Calculated properties

monoclinic ThHf2O6 (space group P21/c, #14)
functional: r2SCAN
net moment: 0.00 μB/atom